We ran r2SCAN meta-GGA on BaSe in P6₃mc (remark: doubtful: the cell is unstable against strain in DFT) and found that its elastic stiffness coefficient c11 is 29.08 GPa, its elastic stiffness coefficient c12 is 50.88 GPa, its elastic stiffness coefficient c13 is 5.30 GPa, its elastic stiffness coefficient c33 is 41.60 GPa and its elastic stiffness coefficient c44 is 8.61 GPa.

When Co₅W₄Nb in P4/mmm is calculated with PET-OMat-S (machine-learned potential) (remark: doubtful: the cell is unstable against strain in DFT), the elastic stiffness coefficient c11 is 176.3 GPa, the elastic stiffness coefficient c12 is 341.8 GPa, the elastic stiffness coefficient c13 is 167.7 GPa, the elastic stiffness coefficient c33 is 276.2 GPa and the elastic stiffness coefficient c44 is 53.26 GPa.

We ran MACE-MPA-0 (machine-learned potential) on scheelite LuNbO4 in I41/a (remark: doubtful: the cell is unstable against strain in DFT) and found that its elastic stiffness coefficient c11 is 271.7 GPa, its elastic stiffness coefficient c12 is 123.7 GPa, its elastic stiffness coefficient c13 is 72.14 GPa, its elastic stiffness coefficient c33 is 209.1 GPa and its elastic stiffness coefficient c44 is 35.02 GPa.

We ran SevenNet-l3i5 (machine-learned potential) on Hf in Pm-3n and found that its elastic stiffness coefficient c11 is 132.9 GPa, its elastic stiffness coefficient c12 is 73.38 GPa and its elastic stiffness coefficient c44 is -2.44 GPa.

We ran SevenNet-l3i5 (machine-learned potential) on Pd₂Si in P6₃/mmc and found that its elastic stiffness coefficient c11 is 213.9 GPa, its elastic stiffness coefficient c12 is 244.1 GPa, its elastic stiffness coefficient c13 is 131.8 GPa, its elastic stiffness coefficient c33 is 167.2 GPa and its elastic stiffness coefficient c44 is 32.01 GPa.

We ran PET-OMAD-S (machine-learned potential) on MoLiKO₄ in I-4 and found that its elastic stiffness coefficient c11 is 33.13 GPa, its elastic stiffness coefficient c12 is 24.24 GPa, its elastic stiffness coefficient c13 is 23.78 GPa, its elastic stiffness coefficient c33 is 27.99 GPa and its elastic stiffness coefficient c44 is -0.49 GPa.

We ran PET-MAD-S 1.6 (machine-learned potential) on Cu₅ScSb in P4/mmm and found that its elastic stiffness coefficient c11 is 92.35 GPa, its elastic stiffness coefficient c12 is 106.9 GPa, its elastic stiffness coefficient c13 is 85.18 GPa, its elastic stiffness coefficient c33 is 141.1 GPa and its elastic stiffness coefficient c44 is 17.93 GPa.

When PbSrF₆ in R-3 (using the BaPbF₆ cell parameters) is calculated with GGA-PBEsol, the elastic stiffness coefficient c11 is 23.54 GPa, the elastic stiffness coefficient c12 is 43.21 GPa, the elastic stiffness coefficient c13 is 12.93 GPa, the elastic stiffness coefficient c33 is 62.07 GPa and the elastic stiffness coefficient c44 is -0.44 GPa.

When Al₃InNAs₃ in P3m1 is calculated with r2SCAN meta-GGA (remark: doubtful: the cell is unstable against strain in DFT), the elastic stiffness coefficient c11 is -23.36 GPa, the elastic stiffness coefficient c12 is 204.1 GPa, the elastic stiffness coefficient c13 is 48.38 GPa, the elastic stiffness coefficient c33 is 174.4 GPa and the elastic stiffness coefficient c44 is 28.65 GPa.

We ran GGA-PBEsol on Ni4In5 in I4/mmm (remark: doubtful: the cell is unstable against strain in DFT) and found that its elastic stiffness coefficient c11 is 152.3 GPa, its elastic stiffness coefficient c12 is 86.94 GPa, its elastic stiffness coefficient c13 is 86.20 GPa, its elastic stiffness coefficient c33 is 137.8 GPa and its elastic stiffness coefficient c44 is -28.95 GPa.

We ran PET-OMat-S (machine-learned potential) on Pb3Hg2Te5 in R-3m and found that its elastic stiffness coefficient c11 is 45.53 GPa, its elastic stiffness coefficient c12 is 37.89 GPa, its elastic stiffness coefficient c13 is 31.63 GPa, its elastic stiffness coefficient c33 is 53.66 GPa and its elastic stiffness coefficient c44 is -1.12 GPa.

We ran SevenNet-l3i5 (machine-learned potential) on IrCo₃Li₄Te₈ in R-3m and found that its elastic stiffness coefficient c11 is 61.51 GPa, its elastic stiffness coefficient c12 is 32.21 GPa, its elastic stiffness coefficient c13 is 35.37 GPa, its elastic stiffness coefficient c33 is 103.1 GPa and its elastic stiffness coefficient c44 is -9.25 GPa.

When GaNiPdTi in F-43m is calculated with MACE-MPA-0 (machine-learned potential), the elastic stiffness coefficient c11 is 142.2 GPa, the elastic stiffness coefficient c12 is 150.7 GPa and the elastic stiffness coefficient c44 is 62.93 GPa.

When NiMoTi₂ in P4/mmm (using the Ti₂MoPd cell parameters) is calculated with r2SCAN meta-GGA (remark: doubtful), the elastic stiffness coefficient c11 is 202.2 GPa and the elastic stiffness coefficient c12 is 117.9 GPa.

When Ga₂CuNiZn₄ in P4/mmm is calculated with PET-OMat-S (machine-learned potential) (remark: doubtful: the cell is unstable against strain in DFT), the elastic stiffness coefficient c11 is 97.83 GPa, the elastic stiffness coefficient c12 is 68.91 GPa, the elastic stiffness coefficient c13 is 68.12 GPa, the elastic stiffness coefficient c33 is 212.4 GPa and the elastic stiffness coefficient c44 is 46.61 GPa.

We ran DFT-LDA on NaBrF6 in R-3m (remark: doubtful: the cell is unstable against strain in DFT) and found that its elastic stiffness coefficient c11 is 19.23 GPa, its elastic stiffness coefficient c12 is 61.26 GPa, its elastic stiffness coefficient c13 is 27.43 GPa, its elastic stiffness coefficient c33 is 77.93 GPa and its elastic stiffness coefficient c44 is 10.90 GPa.

We ran MACE-MPA-0 (machine-learned potential) on Ni₄CaSb₂ in R-3m and found that its elastic stiffness coefficient c11 is 156.6 GPa, its elastic stiffness coefficient c12 is 65.01 GPa, its elastic stiffness coefficient c13 is 43.97 GPa, its elastic stiffness coefficient c33 is 87.75 GPa and its elastic stiffness coefficient c44 is 16.67 GPa.

We ran GGA-PBEsol on MoBaO₄ in I4₁/a (at p = 16 GPa) and found that its elastic stiffness coefficient c11 is 164.2 GPa, its elastic stiffness coefficient c12 is 162.5 GPa, its elastic stiffness coefficient c13 is 102.4 GPa, its elastic stiffness coefficient c33 is 130.4 GPa and its elastic stiffness coefficient c44 is 26.88 GPa.

We ran SevenNet-l3i5+D3(BJ) (machine-learned potential) on COTe in R3m and found that its elastic stiffness coefficient c11 is 11.93 GPa, its elastic stiffness coefficient c12 is 7.31 GPa, its elastic stiffness coefficient c13 is 18.73 GPa, its elastic stiffness coefficient c33 is 154.9 GPa and its elastic stiffness coefficient c44 is -0.64 GPa.

When Ga₂Cu₃Sb in P4/mmm is calculated with PET-OMAD-S (machine-learned potential) (remark: doubtful: it relaxed to a cell whose proportions differ from the given one's by over 8%), the elastic stiffness coefficient c11 is 80.07 GPa, the elastic stiffness coefficient c12 is 95.62 GPa, the elastic stiffness coefficient c13 is 79.91 GPa, the elastic stiffness coefficient c33 is 116.3 GPa and the elastic stiffness coefficient c44 is -0.66 GPa.

When Cu₃P in Pm-3m is calculated with HISS (remark: doubtful: the cell is unstable against strain in DFT), the elastic stiffness coefficient c11 is 164.2 GPa, the elastic stiffness coefficient c12 is 9.92 GPa and the elastic stiffness coefficient c44 is -0.82 GPa.

We ran r2SCAN meta-GGA on Ru₄WTa₅ in P4/mmm (remark: doubtful: the cell is unstable against strain in DFT) and found that its elastic stiffness coefficient c11 is 276.1 GPa, its elastic stiffness coefficient c12 is 316.3 GPa, its elastic stiffness coefficient c13 is 199.6 GPa, its elastic stiffness coefficient c33 is 406.6 GPa and its elastic stiffness coefficient c44 is 91.69 GPa.

When Pt₆Zr₂B in Fm-3m is calculated with PET-MAD-S 1.6 (machine-learned potential) (remark: doubtful: the cell is unstable against strain in DFT), the elastic stiffness coefficient c11 is 267.0 GPa, the elastic stiffness coefficient c12 is 166.7 GPa and the elastic stiffness coefficient c44 is -72.56 GPa.

We ran SevenNet-l3i5 (machine-learned potential) on IrCuCs₂Cl₆ in Fm-3m and found that its elastic stiffness coefficient c11 is 29.39 GPa, its elastic stiffness coefficient c12 is 40.61 GPa and its elastic stiffness coefficient c44 is 17.98 GPa.

When CuNb₂Hf in P4/mmm is calculated with PET-OMat-S (machine-learned potential), the elastic stiffness coefficient c11 is 193.9 GPa, the elastic stiffness coefficient c12 is 106.8 GPa, the elastic stiffness coefficient c13 is 101.2 GPa, the elastic stiffness coefficient c33 is 234.5 GPa and the elastic stiffness coefficient c44 is 57.28 GPa.

We ran MACE-MPA-0 (machine-learned potential) on AgPdNb in I4mm (remark: doubtful: the cell is unstable against strain in DFT) and found that its elastic stiffness coefficient c11 is 157.1 GPa, its elastic stiffness coefficient c12 is 187.0 GPa, its elastic stiffness coefficient c13 is 128.4 GPa, its elastic stiffness coefficient c33 is 277.8 GPa and its elastic stiffness coefficient c44 is 82.70 GPa.

When InCu₂U₂ in P4/mbm is calculated with MACE-MPA-0 (machine-learned potential) (remark: not the ground state), the elastic stiffness coefficient c11 is 56.67 GPa, the elastic stiffness coefficient c12 is 133.2 GPa, the elastic stiffness coefficient c13 is 58.01 GPa, the elastic stiffness coefficient c33 is 150.0 GPa and the elastic stiffness coefficient c44 is 47.24 GPa.

We ran GGA-PBEsol on PtNa₂F₆ in P-3m1 (remark: doubtful: the cell is unstable against strain in DFT) and found that its elastic stiffness coefficient c11 is 77.52 GPa, its elastic stiffness coefficient c12 is 30.00 GPa, its elastic stiffness coefficient c13 is 22.62 GPa, its elastic stiffness coefficient c33 is 44.43 GPa and its elastic stiffness coefficient c44 is -8.64 GPa.

We ran EAM (force field) on AlAu₆ in R-3 (remark: doubtful: it relaxed to a cell whose proportions differ from the given one's by over 8%) and found that its elastic stiffness coefficient c11 is 180.3 GPa, its elastic stiffness coefficient c12 is 118.7 GPa, its elastic stiffness coefficient c13 is 102.2 GPa, its elastic stiffness coefficient c33 is 202.9 GPa and its elastic stiffness coefficient c44 is 13.10 GPa.

When Cu₄Ni₅Ge₂Sb in P3m1 is calculated with MACE-MPA-0 (machine-learned potential) (remark: doubtful: the cells may differ in a second way, such as a distortion that only some of them made, so their differences needn't come from the stated change), the elastic stiffness coefficient c11 is 214.3 GPa, the elastic stiffness coefficient c12 is 145.4 GPa, the elastic stiffness coefficient c13 is 95.54 GPa, the elastic stiffness coefficient c33 is 213.9 GPa and the elastic stiffness coefficient c44 is 23.88 GPa.

When GaPdRhTi in F-43m is calculated with PET-OMat-S (machine-learned potential) (remark: doubtful: the cell is unstable against strain in DFT), the elastic stiffness coefficient c11 is 135.6 GPa, the elastic stiffness coefficient c12 is 188.6 GPa and the elastic stiffness coefficient c44 is 65.72 GPa.

When ZrOS in P4/nmm (using the UOS cell parameters) is calculated with r2SCAN meta-GGA, the elastic stiffness coefficient c11 is 134.4 GPa, the elastic stiffness coefficient c12 is 55.71 GPa, the elastic stiffness coefficient c13 is 45.18 GPa, the elastic stiffness coefficient c33 is -11.88 GPa and the elastic stiffness coefficient c44 is 21.03 GPa.